First-principles data

1. complex of hydrogen with silicon-site phosphorus close to where SiO$_2$ meets (001)-oriented Si, 3.7 Å into the Si from interface 1: DFT-r2SCAN (remark: one site in one model; one charge is only metastable; the same calculation in HSE06 missed its lab check) ε(+2/0) − E$_{VBM}$, Si -0.03 eV